First-principles data

At the r²SCAN+rVV10 level, initially unpassivated GaN(10$\bar{1}$0) with fluorine adsorbed to an areal density of 12.2 atoms/nm² (0.99 nm² surface cell) (remark: a rebuilt layer, which a real surface needn't reach; from a provisional projection) shows a mean F-Ga ICOHP (added F bonded to 2 Ga) of -4.41 eV and a mean F-Ga bond order ICOBI (added F bonded to 2 Ga) of 0.38.

At the r²SCAN+rVV10 level, initially bare GaAs(110), after adsorbing 2.2 HF per nm² (1.35 nm² cell) (remark: from a provisional projection) shows a mean F-Ga ICOHP (added F bonded to 1 Ga) of -6.48 eV and a mean F-Ga bond order ICOBI (added F bonded to 1 Ga) of 0.64.

At the r²SCAN+rVV10 level, β-Ga$_2$O$_3$(010) prehydroxylated to 5.8 terminal and 5.8 bridging OH per nm² and then covered with 0.7 adsorbed HF per nm² (1.37 nm² surface cell) (remark: from a provisional projection) shows a mean F-Ga ICOHP (added F bonded to 1 Ga) of -5.92 eV and a mean F-Ga bond order ICOBI (added F bonded to 1 Ga) of 0.51.

According to r²SCAN+rVV10, the surface obtained from bare a-InGaZnO$_4$ by exchanging 3.4 O per nm² for 2 F apiece (1.16 nm² surface cell) (remark: a rebuilt layer, which a real surface needn't reach; from a provisional projection; one patch of a glass that a learned potential made) has a mean F-Ga ICOHP (added F bonded to 1 Ga and 1 In) of -4.82 eV, a mean F-Ga bond order ICOBI (added F bonded to 1 Ga and 1 In) of 0.42, a mean F-In ICOHP (added F bonded to 1 Ga and 1 In) of -3.22 eV and a mean F-In bond order ICOBI (added F bonded to 1 Ga and 1 In) of 0.32.